Calculated properties

Within LDA, tetragonal P42/nmc HfO2 with Y substituting 6.25% of the cation sites and charge-compensating vacancies on 1.56% of the O sites (-2% biaxial strain relative to the polar phase's (001) plane, lowest-energy orientation for this phase, one Hf30Y2O63 SQS cell) (remark: the same calculation in r2SCAN+rVV10 missed its lab check) is found to have an average clamped static dielectric constant of 34.8, a clamped out-of-plane static dielectric constant with the c axis lying in the film plane of 41.0, a lowest eigenvalue of the clamped static dielectric tensor of 21.6, an intermediate principal component of the static permittivity tensor (clamped) of 37.3 and a highest principal component of the static clamped-strain permittivity of 45.6.
Within LAK on r2SCAN geometries, bulk Si (Fd-3m) containing Bi_Si defects at a site fraction of 1.56% (7.7×10²⁰ cm⁻³) (periodic dopants in charge state q = 0, undoped lattice parameters from r2SCAN, w/o SOC) (remark: not checked against measurements; the mass is rough, as the band is strongly mixed) is found to have a v_doped/v_undoped (band velocity at the Fermi surface, supercell folding corrected) of 0.98.
Within r²SCAN, tetragonal P42/nmc HfO2 with Eu substituting 12.5% of the cation sites and charge-compensating vacancies on 3.12% of the O sites (fully relaxed Hf28Eu4O62 supercell, one special quasi-random structure) (remark: not checked against measurements; the tetragonal cell is distorted, and is tetragonal only on average) is found to have an ε∞ (mean) of 4.63.
CH3NH2 adsorbed on Al/Rh-terminated RhAl(110) was studied in rev-vdW-DF2 (remark: this method missed its lab check on binding energies), where its Gibbs adsorption energy within the harmonic approximation at 200 °C and 10 Pa equals 0.17 eV, its Gibbs adsorption energy within the harmonic approximation at 300 °C and 10 Pa equals 0.42 eV and its Gibbs adsorption energy within the harmonic approximation at 400 °C and 10 Pa equals 0.66 eV.
Within rev-vdW-DF2, CH3CH(CH2)CH3* on Al/Ir-terminated IrAl(110) (A = 1.02 nm²) (remark: not checked against measurements; at best metastable in rev-vdW-DF2; a forced packing, past saturation) is found to have a mean formation energy per adsorbate at 7.8 per nm², against CH4(g) and H2(g) of 4.78 eV.
One H2 molecule in amorphous Al3O3N (at one cell's bottleneck, in a ring of 4 Al and 4 O atoms, centred 1.89 Å from the nearest atom of the undisturbed glass, closest contact H to O 1.96 Å) was studied in rev-vdW-DF2 on r2SCAN+rVV10 geometries (remark: not checked against measurements; a learned potential made the glass; bonds of the glass change; for the intact gas, which may also react with the glass), where its permeation barrier (highest point on the lowest-barrier path through the glass, relative to the free gas) equals 2.51 eV and its activation energy for diffusion, from the most stable site to the top of the easiest path through the glass equals 2.10 eV.
One NH3 molecule in amorphous-phase SiO2 (at the bottleneck of one simulation cell, within a ring of 10 Si and 10 O, centered 2.48 Å from the nearest atom of the unperturbed glass, shortest contact H···O 2.11 Å) was studied in transition-state theory on r2SCAN+rVV10 (remark: not checked against measurements; a learned potential made the glass; a lower path may be missing; uncertain by an order of magnitude or more; a real film may be far more permeable), where its base-10 logarithm of the gas permeability of that cell in mol/(m·s·Pa) at 200 °C in the dilute limit equals -16.8, its base-10 logarithm of the gas permeability of that cell in mol/(m·s·Pa) at 400 °C in the dilute limit equals -16.3 and its base-10 logarithm of the gas permeability of that cell in mol/(m·s·Pa) at 900 °C in the dilute limit equals -15.7.
An O atom (bonded to 4 In; 2.74 Å from the defect) at an O vacancy holding two H (charge +2; as one H on metal and a hydroxyl; the missing O was bonded to 4 In; nearest metals In at 2.1 Å, In at 2.2 Å, In at 2.3 Å, In at 2.7 Å and In at 3.6 Å) in a-InGaZnO (In:Ga:Zn = 4:1:1) was studied in HSE06 on r2SCAN geometries (remark: such values missed their lab check; a learned potential made the glass; includes a lasting rearrangement of the glass), where its oxygen-17 quadrupolar coupling C_Q equals -1.41 MHz.
Within LAK on r2SCAN geometries, the O atom (of those within 4 Å) whose 1s level changes most at an O vacancy holding one H (charge +1) in In2O3 with an amorphous structure (remark: such values missed their lab check; a learned potential made the glass; some sites include a lasting rearrangement of the glass) is found to have a ¹⁷O C_Q magnitude (mean of 12 sites) of 3.73 MHz, a ¹⁷O C_Q magnitude (min of 12 sites) of 1.52 MHz, an upper end of the range of ¹⁷O C_Q magnitudes across 12 sites of 5.62 MHz, a variability (1 SD) in the magnitude of the ¹⁷O QCC (C_Q) across 12 sites of 1.36 MHz, a size of the quadrupole coupling C_Q of ¹⁷O (mean over the 7 sites where it's bonded to 3 In) of 4.74 MHz and a size of the quadrupole coupling C_Q of ¹⁷O (mean over the 5 sites where it's bonded to 4 In) of 2.32 MHz.
A neutral In atom on Si's site in Cl/Si(110) (surface supercell of 1.25 nm²) was studied in rev-vdW-DF2//r2SCAN+rVV10 (remark: r2SCAN+rVV10 missed its lab check; includes the strain of a crowded layer), where its segregation energy from the sixth atomic layer to the top atomic layer, negative if favourable equals -0.25 eV, its ΔE_seg from layer 6 to layer 2, negative when the atom prefers layer 2 equals -0.10 eV, its 6th-to-3rd-layer segregation energy, negative when segregation is favoured equals -0.10 eV, its segregation energy from layer 6 to layer 4, negative if favorable equals -0.07 eV and its segregation energy from the sixth atomic layer to the top atomic layer, with that site's Cl gone to the gas as ½ Cl2 (negative if favourable) equals 0.83 eV.
An O atom (bonded to 3 Ga and 1 Zn; 3.07 Å from the defect) at interstitial H (charge -1; as a hydroxyl; nearest metals Ga at 2.4 Å, Zn at 2.5 Å, Zn at 2.5 Å, Ga at 2.8 Å and In at 3.0 Å) in a-InGaZnO (In:Ga:Zn = 1:4:1) was studied in HSE06 on r2SCAN geometries (remark: such values missed their lab check; a learned potential made the glass; it may ionize in a larger cell; metals trap two of the electrons, and in HSE06 such forms are almost never as stable as charge +1), where its oxygen-17 quadrupolar coupling C_Q equals 3.47 MHz.
Within transition-state theory on HSE06-D3(BJ)//r2SCAN+rVV10 with a ωB97M-V cluster correction, the etch step (*Ge)3Ge(OH) + HF(g) → (*Ge)2GeF(OH) + *GeH (HF breaking the Ge-Ge back bond) on hydrogen-terminated germanium (111) with one Ge-H bond per top-layer atom (in-plane cell area of 1.25 nm²) (remark: r2SCAN+rVV10 missed its lab check on barriers; a structure isn't fully relaxed) is found to have a common logarithm of the rate in s⁻¹ per empty site for crossing the barrier from the gas at 1 Torr and 25 °C of -27.0, a common logarithm of the rate in s⁻¹ per empty site for crossing the barrier from the gas at 1 Torr and 250 °C of -14.1 and a common logarithm of the rate in s⁻¹ per empty site for crossing the barrier from the gas at 1 Torr and 600 °C of -7.1.
Within optB88-vdW//rev-vdW-DF2, the CCHCC adsorbate on Ru(10-11) (remark: the same calculation in rev-vdW-DF2 missed its lab check) is found to have a formation energy with CH4(g) and H2(g) as reference states of 4.34 eV.
Within r2SCAN + harmonic transition-state theory, C_i migration in Ir1 Si1 (Pnma) (direction of minimum diffusion coefficient: [010]) (remark: not checked against measurements) is found to have a base-10 logarithm of the diffusivity D (m²/s) at 100 °C of -27.7, a base-10 logarithm of the diffusivity D (m²/s) at 400 °C of -18.1, a base-10 logarithm of the diffusivity D (m²/s) at 800 °C of -13.7, an effective activation energy of diffusivity, −kB d(ln D)/d(1/T), at 400 °C of 1.59 eV and a log10 of the diffusion pre-exponential factor D0 (m²/s) at 400 °C of -6.2.
Within transition-state theory on r2SCAN+rVV10, the reaction MoCl5 → MoCl4* + Cl* at a full inhibitor layer of butyl(dimethylamino)dimethylsilane (bound by SiMe2(nBu)(NMe2) → SiC8H20N* + ½ H2; 2.0 per nm²), less one molecule per cell, on bare (110) face of molybdenum (1.54 nm² surface unit cell, gas-phase pressure of 10 Pa) (remark: not checked against measurements; from a constrained structure, not a true saddle; other bonds change too; with estimated vibrations) is found to have a lg(r_net / s⁻¹) per site, competing pathways excluded, T = 250 °C of 4.1, a lg(r_net / s⁻¹) per site, competing pathways excluded, T = 400 °C of 4.1 and a lg(r_net / s⁻¹) per site, competing pathways excluded, T = 550 °C of 4.0.
gaseous Ga(NEt2) (name: (diethylamido)gallium) was studied in ωB97X-D3(BJ), where its zero-point energy equals 3.777 eV.
Oxygen atoms randomly occupying nitrogen lattice sites in N1 Zr1 (Fm-3m) (N-site fraction 24%, overall site fraction 12.0/100) was studied in r2SCAN on PBEsol geometries, where its approx. Zr share of PDOS(EF) equals 84 %, its approx. N share of PDOS(EF) equals 12 % and its approx. O share of PDOS(EF) equals 4 %.
A Zn atom (neighbours O at 2.06, 2.10, 2.12 and 2.41 Å; H at 1.55 Å; nearest metal In at 2.88 Å; 1.55 Å from the defect) at interstitial H (charge -1; as H on metal; nearest metals Zn at 1.5 Å, Ga at 2.1 Å, In at 3.3 Å, Zn at 3.4 Å and Ga at 3.5 Å) in amorphous In-Ga-Zn oxide (In:Ga:Zn = 1:2:1) was studied in r2SCAN ΔSCF (remark: not checked against measurements; a learned potential made the glass; usually not the lowest form at this charge; includes a lasting rearrangement of the glass; without the cell's charged background, about 0.2 eV higher per unit of positive charge), where its XPS chemical shift ΔEb of the Zn 2p level relative to its mean in the defect-free film equals 0.20 eV.
Interstitial Mn in C (Fd-3m) was studied in r2SCAN with HSE06 band edges (remark: a lower state may be missing; less sure for a partly filled d or f shell; a charge may not be stable; the host's gap may be too narrow), where its (2-/-) defect level above the top of the valence band equals 5.14 eV and its (2-/-) defect level below the bottom of the conduction band equals 0.16 eV.
Within RPBE, interstitial Si in TiSi2 (Fddd) (with a the shortest axis and c the longest) (remark: not checked against measurements) is found to have an effective defect formation energy in the stoichiometric compound at 300 °C of 2.32 eV.
Within transition-state theory on rev-vdW-DF2//r2SCAN+rVV10, the reaction [C4H10O3P]H* + Hf(MeCp)2Me(OMe) → [C4H10O3P]Hf(MeCp)2(OMe)* + CH4 (Hf(MeCp)2Me(OMe) = methoxo(methyl)bis(methylcyclopentadienyl)hafnium) at a full inhibitor layer of butylphosphonic acid (bound by BuPO3H2 → PC4H10O3* + ½ H2; 5.4 per nm²), less one molecule per cell, on bare (110) face of tungsten (1.48 nm² surface unit cell, gas-phase pressure of 10 Pa) (remark: not checked against measurements; a spectator ligand has slipped on or left its metal; the reference layer relaxed to a lower form; with estimated vibrations) is found to have a lg(r_net / s⁻¹) per site, competing pathways excluded, T = 150 °C of -16.2, a lg(r_net / s⁻¹) per site, competing pathways excluded, T = 250 °C of -14.1 and a lg(r_net / s⁻¹) per site, competing pathways excluded, T = 350 °C of -12.7.
δ-Ni2Si was studied in optB88-vdW, where its change in equilibrium volume relative to rev-vdW-DF2 equals 1.9 %.
Within PBE0-D3(BJ)/SMD//B3LYP-D4, AlF2(H2O)–OAl(OH)2(H2O) + H3O⁺(aq) (Al–O acid hydrolysis, Al2O3 cluster model) (hydrolysis in 1 M etchant with 3 extra explicit solvent waters) (remark: this method missed its lab check; includes the metal's uptake of water; the metal may hold too few waters; forms with a further bridge, which can be much lower, were left out) is found to have a G(reactant complex) − G(separated reactants) at 25 °C of -31.6 kJ/mol, a transition-state Gibbs energy with respect to the separated reactants (Al–O scission, 25 °C) of 18.3 kJ/mol and a Gibbs free energy of the product complex relative to the separated reactants at 25 °C of -14.0 kJ/mol.
Ni2 S6 Ta9 (P-62m) (r2SCAN-relaxed structure) was studied in GGA-PBEsol, where its specific Sharvin conductance, (0001) plane equals 0.246 ×10¹⁵ S/m², its specific Sharvin conductance, (10-10) plane equals 0.0683 ×10¹⁵ S/m², its specific Sharvin conductance, (11-20) plane equals 0.0687 ×10¹⁵ S/m² and its specific Sharvin conductance, (10-11) plane equals 0.233 ×10¹⁵ S/m².
Within harmonic transition-state theory on r2SCAN+rVV10//rev-vdW-DF2, CH3C(CH2)(CH3)N(ads) → CH3C(CH2)CH3(ads) + N(ads) on Al-terminated Al3Ta(110) (remark: the same calculation in rev-vdW-DF2 missed its lab check on barriers) is found to have a log10 of the forward rate coefficient in s⁻¹ at 200 °C of 5.6, a log10 of the forward rate coefficient in s⁻¹ at 300 °C of 7.0, a log10 of the forward rate coefficient in s⁻¹ at 400 °C of 8.0 and a log10 kb (s⁻¹ per site, unit coverages) at 300 °C of 7.9.
Within r2SCAN+rVV10, the reaction AlCl3(g) → AlCl2* + Cl* (dissociative adsorption) at the two atoms of one dimer (bare Si and bare Si) on otherwise H-passivated Si(001)-(2 × 1) surface (simulation cell of area 2.36 nm²) is found to have a zero-point vibrational energy (ZPVE) correction to the adsorption energy prior to reaction of 0.04 eV and a zero-point correction to the reaction energy (from the separated reactants to the product) of 0.04 eV.
Within r²SCAN, an O atom (bonded to 2 Ga and 1 Zn; 2.77 Å from the defect) at an O vacancy holding one H (charge -1; as H on metal; the missing O was bonded to 1 In, 1 Ga and 2 Zn; nearest metals Zn at 1.6 Å, In at 1.6 Å, Zn at 2.1 Å, Zn at 2.4 Å and Ga at 2.9 Å) in amorphous In-Ga-Zn oxide (In:Ga:Zn = 1:1:4) (remark: not checked against measurements; a learned potential made the glass; it may ionize in a larger cell; metals trap two of the electrons, and in HSE06 such forms are almost never as stable as charge +1; without the cell's charged background, about 0.2 eV higher per unit of positive charge; with the core hole its sign may differ) is found to have an initial-state O 1s binding energy relative to the average for oxygen in the defect-free film of 0.05 eV and a change in the atom's initial-state O 1s binding energy on introducing the defect of 0.04 eV.
the reaction Ta((CH3)3CNH2)N* → TaN* + (CH3)3CNH2* on N-terminated ε-TaN(10-11) was studied in optB88-vdW//rev-vdW-DF2 (remark: the same calculation in rev-vdW-DF2 missed its lab check), where its activation energy (Ea) relative to the adsorbed reactant state equals 1.70 eV.
Within PBEsol + defect scattering theory, W on Zr's site in ZrSi2 (Cmcm) (remark: not checked against measurements) is found to have a direction-averaged residual resistivity per atomic percent in the dilute limit of 44.0 μΩ cm per at.%.
Within r²SCAN, polar orthorhombic (Pca21) HfO2 with Sn on 6.25% of the cation sites (σ = 0, Hf30Sn2O64 SQS (one configuration), monodomain, direction 1 = longest axis, direction 3 = +P defined from the fluorite structure) (remark: not checked against measurements) is found to have an elastic stiffness coefficient c11 (Voigt notation) of 339 GPa, an elastic stiffness coefficient c22 (Voigt notation) of 408 GPa, an elastic stiffness coefficient c33 (Voigt notation) of 399 GPa, an elastic stiffness coefficient c23 (Voigt notation) of 126 GPa, an elastic stiffness coefficient c13 (Voigt notation) of 87 GPa and an elastic stiffness coefficient c12 (Voigt notation) of 129 GPa.
A Zn atom (neighbours O at 1.90 and 1.96 Å; H at 1.55 Å; nearest metal Zn at 2.98 Å; 1.55 Å from the defect) at an O vacancy holding two H (charge 0; as two H on metals; the missing O was bonded to 3 In and 1 Ga; nearest metals Ga at 1.9 Å, In at 2.3 Å, In at 2.4 Å, In at 2.8 Å and In at 3.6 Å) in underdense amorphous InGaZnO4 of density 5.53 g/cm³ was studied in HSE06 on r2SCAN geometries (remark: such values missed their lab check; a learned potential made the glass; includes a lasting rearrangement of the glass), where its electric quadrupole interaction constant C_Q(⁶⁷Zn) equals 47.6 MHz and its asymmetry parameter of the nuclear quadrupole interaction equals 0.80.
pseudomorphic Co on Au(110) was studied in r2SCAN+rVV10, where its equi-biaxial in-plane strain referenced to volume-matched fcc (110) (positive = tensile) equals 17.8 %.